Calculated properties

compound, symmetry, case, functional, remark, γ_surf [J m⁻²]
Cs2ZrCl6, Fm-3m, "(111) surface, 12.0 Å film", DFT-PBEsol, -, 0.06
Pt7Cu4, "P-1, no. 2", "(010) surface, slab thickness = 9.2 Å", DFT (r2SCAN), -, 1.99
ZrTi2Ni9, "R-3m, no. 166", "(0001) surface, slab thickness = 6.2 Å", hybrid DFT (HSE06), doubtful: it includes the strain energy of another functional's geometry, 2.38
Ta2NbMo3, "P4/mmm, no. 123", "(110) surface, slab thickness = 9.0 Å", DFT (r2SCAN), -, 2.83
CaYPt2, "Fm-3m, no. 225", "(110) surface, slab thickness = 4.9 Å", PET-OMAD-S (machine-learned potential), -, 0.83
Pd3Sn, "I4/mmm, no. 139", "(100) surface, slab thickness = 4.1 Å", DFT (r2SCAN), -, 1.41
In2PSb, Amm2, "(110) surface, 6.4 Å film", N12, doubtful: it includes the strain energy of another functional's geometry, 0.23
InAl4As3Sb2, "C2, no. 5", "(100) surface, slab thickness = 9.4 Å", hybrid DFT (HSE06), -, 1.15
MoGeO4, "I41md, no. 109", "(110) surface, slab thickness = 6.8 Å", MS1, doubtful: it includes the strain energy of another functional's geometry, 1.06
Pd4SiP, "I41/amd, no. 141", "(110) surface, slab thickness = 4.0 Å", MS-PBEl, doubtful: it includes the strain energy of another functional's geometry, 1.04
CaPd2Sb, "Pnma, no. 62", "(110) surface, slab thickness = 7.8 Å", SCAN+rVV10, doubtful: it includes the strain energy of another functional's geometry, 1.15
Hf2PtGe2, "C2/m, no. 12", "(010) surface, slab thickness = 8.1 Å", r2SCAN+SOC, doubtful: it includes the strain energy of another functional's geometry, 1.92
MnFe4Co, "P3m1, no. 156", "(11-20) surface, slab thickness = 3.6 Å", SevenNet-0 (machine-learned potential), -, 2.17
Zn3Al, "P4/mmm, no. 123", "(110) surface, slab thickness = 7.8 Å", mBEEF, doubtful: it includes the strain energy of another functional's geometry, 1.02
YCuO3, "Pnma, no. 62", "(100) surface, slab thickness = 12.4 Å", hybrid DFT (HSE06), -, 1.02
CsPO2H2, "Pnma, no. 62", "(001) surface, slab thickness = 11.9 Å", DFT (r2SCAN), -, 0.11